r²SCAN+rVV10 with HSE06 band edges run on Ag2Al2Te3S (space group #5), v_Te, 2a position with (x, y, z) = (0, 0.7, 0) finished: transition level above valence band (+2/0) = 0.41 eV, transition level below conduction band (+2/0) = 1.75 eV, transition level above valence band (0/-1) = 1.38 eV, transition level below conduction band (0/-1) = 0.77 eV, transition level above valence band (-1/-2) = 1.67 eV, transition level below conduction band (-1/-2) = 0.48 eV